Formula; Symmetry; System; Theory; Remark; Result
bare TiN(100); -; "reaction [C2H3O2]* + MoF6 → F* + [C2H3O2]MoF5* at a full inhibitor layer of acetic acid (bound by AcOH → C2H3O2* + ½ H2; 5.6 per nm²), 1.78 nm² cell, gas at 10 Pa"; transition-state theory on optB88-vdW//r²SCAN+rVV10; "not checked against measurements; each molecule is taken to wait as the bound ion; from a constrained structure, not a true saddle; its electronic state is in doubt; the adsorbed precursor is ionized, so this holds only at about one per cell; with estimated vibrations"; log10 of the rate constant of the reaction from the adsorbed state in s⁻¹ (400 °C) 5.3
bond-breaking step that turns adsorbed CHNH into adsorbed HCN plus hydrogen adatom on Al/Sc-terminated Al3Sc(111); -; -; harmonic transition-state theory on RPBE//rev-vdW-DF2; -; "log10 of the forward rate constant in s⁻¹ (200 °C) 1.9; log10 of the forward rate constant in s⁻¹ (300 °C) 3.9; log10 of the forward rate constant in s⁻¹ (400 °C) 5.3; log10 of the backward rate constant in s⁻¹ (300 °C, per site at unit coverages) 5.4"
HCl* → Cl* + H* on Si-terminated tetragonal MoSi2(112) with 9.7 preadsorbed N atoms per nm²; -; surface cell area 1.24 nm²; harmonic transition-state theory on RPBE//rev-vdW-DF2; "the surface itself rearranges; an adsorbed state may be short-lived; only a state on top of the layer, and a chemisorbed one may have been missed; the layer has a lower arrangement that the search missed; the barrier may be too high, as the path starts above the reactants' lowest state; may include a further rebuilding of the surface"; "log10 of the forward rate constant in s⁻¹ (200 °C) 6.2; log10 of the forward rate constant in s⁻¹ (300 °C) 7.4; log10 of the forward rate constant in s⁻¹ (400 °C) 8.2"
OH-covered wurtzite CoO(0001) (5.7 bridging OH/nm²) as a model for the native oxide on Co; -; "bis(ethylcyclopentadienyl)ruthenium adsorbed on a full inhibitor layer of aniline (bound by aniline + OH* → C6H6N* + H2O; 3.6 per nm²), 1.40 nm² supercell"; transition-state theory on rev-vdW-DF2//r²SCAN+rVV10; "not checked against measurements; this method nearly closes the oxide's gap; with estimated vibrations"; log10 of the rate constant of molecular desorption in s⁻¹ (150 °C) 12.3
gas-phase reaction Si(CH2SiMe3)(NMe2)3 → Si(NMe2)3 + CH2SiMe3; -; -; ωB97M-V//PBE0-D3(BJ); -; "bond dissociation enthalpy at 298 K 400.8 kJ/mol; Gibbs energy of reaction at 298 K and 1 bar 329 kJ/mol; Gibbs energy of reaction at 500 K and 1 bar 281 kJ/mol; Gibbs energy of reaction at 700 K and 1 bar 232 kJ/mol"
gaseous Si(GeH3)F3; -; name: trifluoro(germyl)silane; ωB97X-D3(BJ); -; "Si-Ge distance 2.352 Å; Si-F distance (center to ligand) 1.586 Å; F-Si-F angle 107 degrees; F-Si-Ge angle 112 degrees"
Ga(OH)2 + F channel of gas-phase GaF(OH)2 dissociation; -; -; CCSD(T)//ωB97X-D3(BJ); not checked against measurements; bond dissociation energy at 0 K 5.45 eV
TiAl; P4/mmm; suspended (111)-oriented film, 0.69 nm in thickness,, slab of 3 atomic layers, T = 300 K, current in the [11-2] direction, Miller indices based on the 4-atom cell; RPBE on rescaled r²SCAN geometries; "not checked against measurements; functionals differ widely on its moments"; "ballistic conductance per width (Fermi level shifted by -0.2 eV) 4.79 G₀/nm; ballistic conductance per width (Fermi level shifted by -0.1 eV) 4.66 G₀/nm; ballistic conductance per width (Fermi level shifted by +0.1 eV) 5.02 G₀/nm; ballistic conductance per width (Fermi level shifted by +0.2 eV) 6.01 G₀/nm"
monoclinic Ga2O3; -; Pt-for-Ga substitution (Pt_Ga), Ga site type: 6 × O at mean 2.00 Å, spin polarization 1 μB at q = 0 and 0 μB at q = -1; r²SCAN; "one charge would lose its carrier to a band; from an extrapolated curve; such barriers missed their lab check, and real ones can be far lower"; Marcus capture barrier (electron capture at charge 0) 0.48 eV
gas-phase dissociation Mo(NtBu)Cl⁺ → Mo(NtBu) + Cl⁺; -; -; ωB97M-V//ωB97X-D3(BJ); "not checked against measurements; a ground state's spin is unsure"; dissociation energy at 0 K 10.66 eV
clean Si(001)-2×1, with its top layer of Ge; -; reaction SiH4(g) → SiH3* + H* (dissociative adsorption) at the two atoms of one dimer (bare Ge and bare Ge), 2.36 nm² cell; r²SCAN+rVV10; not checked against measurements; "adsorption energy before reaction (negative if bound) -0.35 eV; reaction energy (from the separated reactants to the product) -1.59 eV"
HF2⁻ attack on a NbO(OH)2-ONbO(OH)2 cluster representing Nb2O5 with Nb–O bond rupture in aqueous medium; -; 3 added explicit waters, c(etchant) = 1 mol/L, via initial addition of the new group to the metal; B3LYP-D4/C-PCM; "this method missed its lab check; the metal has fewer neighbors than in many solids, so may react far more easily than its film; the metal may hold too few waters; ωB97M-V's barriers on metals are below measured ones; forms with a further bridge, which can be much lower, were left out"; Gibbs energy rise at 25 °C (between the two points that set ωB97M-V's barrier) 36.8 kJ/mol
In3AlAs4; P-43m; Fe on Al's site, an ordered alloy; HSE06; "spin-orbit coupling matters here, and is left out; less sure for a partly filled d or f shell; this method missed its lab check"; "transition level above valence band (0/-1) 0.46 eV; transition level below conduction band (0/-1) 0.58 eV"
F on O's site in amorphous In-Ga oxide (In:Ga = 1:2); -; at an O site originally bonded to Ga at 1.90 Å, Ga at 1.90 Å, Ga at 1.97 Å, In at 2.54 Å, Fermi level at the conduction band minimum, against ½F2 and ½O2; HSE06; "a learned potential made the glass; not checked against measurements; one site in one model"; formation energy (charge +1) 0.06 eV
W(CH3)2(a) → W(CH2)(CH3)(a) + H(a) on the W(110) facet; -; -; harmonic transition-state theory on r²SCAN+rVV10//rev-vdW-DF2; the same calculation in rev-vdW-DF2 missed its lab check on barriers; "log10 of the forward rate constant in s⁻¹ (200 °C) 9.7; log10 of the forward rate constant in s⁻¹ (300 °C) 10.3; log10 of the forward rate constant in s⁻¹ (400 °C) 10.8; log10 of the backward rate constant in s⁻¹ (300 °C, per site at unit coverages) 6.4"
Si-O bond-breaking step in wet etching of low-k SiCOH (modeled by the Si(CH3)(OH)2-OSiH3 cluster) by HF in water; -; 3 additional explicit water molecules, 1 M etchant, associative mechanism; ωB97M-V/C-PCM//B3LYP-D4; this method missed its lab check; "Gibbs energy of the reactant complex relative to the separated reactants (25 °C) 22.6 kJ/mol; Gibbs energy of the first transition state relative to the separated reactants (Si-F forms and H transfer, 25 °C) 76.5 kJ/mol; Gibbs energy of the first intermediate relative to the separated reactants (adduct, 25 °C) 69.9 kJ/mol; Gibbs energy of the second intermediate relative to the separated reactants (adduct, 25 °C) 43.6 kJ/mol; Gibbs energy of the product complex relative to the separated reactants (25 °C) 7.9 kJ/mol"
Ga-doped wurtzite ZnO with Ga on 4.17% of cation sites and charge-compensating vacancies on 2.08% of cation sites; -; no applied stress, one SQS realization with cell contents Zn45Ga2O48; r²SCAN+rVV10; not checked against measurements; electromechanical coupling kt² 8.4 %
4H-SiC(0001) with a monolayer of OH (one on each top Si site); -; B atom (bonded to 3 F, and to O of the surface) of intact adsorbed BF3, areal coverage of 1.02 per square nanometer; HSE06 ΔSCF on r²SCAN+rVV10 geometries; "not checked against measurements; an idealized termination"; core-level B 1s binding-energy shift (relative to B bonded to 3 F in gaseous BF3) -3.54 eV
vacant O site near the boundary between non-crystalline HfO2 and non-crystalline InGaZn4O7; -; 3.1 Å from interface 2 in a-HfO2, coordinated by 3 Hf and 1 Zn; HSE06; "one site in one model; a nearby site is lower; a lower state of another sort isn't counted; not converged with the cell's size; a lower structure may be missing; this method missed its lab check"; effective correlation energy U (charge +1) -0.43 eV
reaction MoCp2Cl2* + H* → MoCp2Cl* + HCl* on Mo(110); -; -; RPBE//rev-vdW-DF2; this method puts whole depositions too far uphill; reaction energy (each species adsorbed separately) -0.28 eV
AlMe3 adsorbed on bare TaC(100); -; intact molecule, surface coverage 0.78 nm^-2; r²SCAN+rVV10; this method missed its lab check; adsorption energy (against half a free Al2Me6 molecule) -1.66 eV
gas-phase reaction WF5(NiPr2) → WF5 + NiPr2; -; -; ωB97M(2)//PBE0-D3(BJ); not checked against measurements; bond dissociation enthalpy at 298 K 308.5 kJ/mol
amorphous InGaZnO4 with a low mass density of 4.75 g cm⁻³; -; "Zn atom (bonded to 4 O; 3.73 Å from the defect) at an O vacancy holding one H (charge +1; as H on metal; the missing O was bonded to 2 In and 1 Zn; nearest metals In at 2.1 Å, Zn at 2.5 Å, In at 2.6 Å, Zn at 2.9 Å and Zn at 3.7 Å)"; r²SCAN; "such values missed their lab check; a learned potential made the glass; the sign means little, as η is near 1"; "quadrupole coupling C_Q of ⁶⁷Zn -15.8 MHz; field-gradient asymmetry η 0.94"
isolated neutral Kr–Os diatomic system; -; zero of energy at infinitely separated atoms, lowest electronic state obtained; scalar-relativistic PBE0; not checked against measurements; "interaction energy (0.8 Å apart) 576.3 eV; interaction energy (0.9 Å apart) 357.8 eV; interaction energy (1 Å apart) 225.6 eV"
amorphous In-Zn-O with In:Zn = 1:2; -; "In atom (bonded to 5 O; 2.58 Å from the defect) at interstitial H (charge +1; as a hydroxyl; nearest metals Zn at 2.3 Å, In at 2.6 Å, In at 2.8 Å, In at 2.9 Å and Zn at 3.2 Å)"; r²SCAN; "not checked against measurements; a learned potential made the glass; without the cell's charged background, about 0.2 eV higher per unit of positive charge; with the core hole its sign may differ"; "initial-state In 1s binding-energy shift (relative to its element's mean in the defect-free film) 0.24 eV; initial-state In 1s binding-energy shift (relative to the same atom without the defect) 0.10 eV"
amorphous Ga-Zn oxide (Ga:Zn = 1:5); -; "O atom (bonded to 1 Ga and 3 Zn; to 1 Ga and 2 Zn without the defect; 2.72 Å from the defect) at an O vacancy holding one H (charge -1; as H on metal; the missing O was bonded to 1 Ga and 2 Zn; nearest metals Zn at 1.8 Å, Zn at 2.1 Å, Zn at 2.7 Å, Zn at 2.7 Å and Ga at 2.9 Å)"; r²SCAN; "such values missed their lab check; a learned potential made the glass; metals trap two of the electrons, and in HSE06 such forms are almost never as stable as charge +1"; "quadrupole coupling C_Q of ¹⁷O 2.48 MHz; field-gradient asymmetry η 0.30"
Ta–Br bond cleavage in adsorbed TaBr, leaving Ta* and Br*, on Al3Ta(110) with Al termination; -; -; harmonic transition-state theory on RPBE//rev-vdW-DF2; -; "log10 of the forward rate constant in s⁻¹ (200 °C) 2.0; log10 of the forward rate constant in s⁻¹ (300 °C) 3.8; log10 of the forward rate constant in s⁻¹ (400 °C) 5.1; log10 of the backward rate constant in s⁻¹ (300 °C, per site at unit coverages) 10.8"
HNMe2 adsorbed on bare wurtzite ZnO(10-10); -; intact molecule, surface coverage 0.75 nm^-2; r²SCAN+rVV10; -; "deformation energy of the surface 0.28 eV; deformation energy of the adsorbate 0.04 eV; interaction energy of the deformed adsorbate and surface -2.07 eV; nonlocal dispersion term of the adsorption energy -0.27 eV"
the gas-phase dissociative electron attachment e⁻ + SiCpH2 → SiH2⁻ + Cp; -; -; ωB97M-V//ωB97X-D3(BJ); not checked against measurements; thermochemical threshold energy at 0 K 0.92 eV
interstitial Na in amorphous WO3; -; charge state +1, averaged over cells; r²SCAN; a learned potential made the glass; "Bader charge of Na (at the transition state of migration) 0.95 e; net spin moment (at the transition state of migration) 0 μB; distance from Na to its nearest atom (at the transition state of migration) 2.25 Å; strain energy of the glass (at the transition state of migration) 0.20 eV"
IrO2 + H channel of gas-phase IrO2H dissociation; -; -; PBE0-D3(BJ)//ωB97X-D3(BJ); not checked against measurements; bond dissociation energy at 0 K 3.42 eV
a-SiO2 with a surface OH coverage of 4.1 per nm²; -; "HfI4 adsorbed on a full inhibitor layer of acetic acid (bound by AcOH + OH* → C2H3O2* + H2O; 3.4 per nm²), less one molecule per cell,, 1.45 nm² supercell"; transition-state theory on rev-vdW-DF2//r²SCAN+rVV10; "not checked against measurements; one patch of a glass that a learned potential made; the slab has a lower form; with estimated vibrations"; "Arrhenius activation energy of molecular desorption (250 °C) 1.15 eV; log10 of the rate constant of molecular desorption in s⁻¹ (150 °C) 4.5; log10 of the rate constant of molecular desorption in s⁻¹ (250 °C) 7.2; log10 of the rate constant of molecular desorption in s⁻¹ (350 °C) 8.9"